Computed values

DFT-r2SCAN gives Sr2CaO3 (P-3m1) a CBM shift per unit temperature at 300 K excluding lattice expansion of -0.06 meV/K, a conduction band edge shift due to zero-point motion in a fixed cell of -133 meV and a CB edge energy shift ΔEc at 300 K excluding lattice expansion of -133 meV. DFT-r2SCAN predicts that V2TiC2 (Immm) (remark: without LO-TO splitting) has a maximum zone-center phonon frequency (no LO-TO splitting) of 694 cm^-1. r2SCAN with spin–orbit coupling predicts that holes in PtLi2O3 (C2/m) (remark: The holes are so heavy that they may hop rather than move in bands, which the calculation assumes) has an absolute Seebeck coefficient S(T = 600 K) at doping level N = 1e+18 cm⁻³ of 841 μV K⁻¹, an absolute Seebeck coefficient S(T = 600 K) at doping level N = 1e+19 cm⁻³ of 642 μV K⁻¹, an absolute Seebeck coefficient S(T = 600 K) at doping level N = 1e+20 cm⁻³ of 444 μV K⁻¹ and an absolute Seebeck coefficient S(T = 600 K) at doping level N = 1e+21 cm⁻³ of 244 μV K⁻¹. DFT-r2SCAN gives Na3SbS3 (P2_13) a mass-specific isochoric heat capacity at 298 K of 0.574 J/g·K.